First-principles data

amorphous 58.7Ta2O5–27GeO2–14.3TiO2 (mol%)
functional: r²SCAN+rVV10
remark: a learned potential made the glass; this method failed its lab check; its conductivities tend to be low
AF thermal conductivity at 600 K: 0.777 W/m·K